Simulation summary

## Ti12Cu3Ni (space group I4/mmm)
SG4 results
remark: doubtful: it includes the strain energy of another functional's geometry
ΔE_mix vs. P4/mmm Ti₃Cu and P4/mmm Ti₃Ni: 5.400 meV/atom